Simulation summary

With DFT-r2SCAN, we obtain for a (100)-oriented WRh$_{2}$Cu surface in I4/mmm (slab thickness = 5.8 Å) an E$_{surf}$ of 2.88 J/m2.

Calculations on a (010)-oriented ScZr$_{5}$N$_{6}$ surface in C2/m (slab thickness = 14.5 Å) with DFT-HSE06 (remark: doubtful: it includes the strain energy of another functional's geometry) yield an E$_{surf}$ of 2.98 J/m2.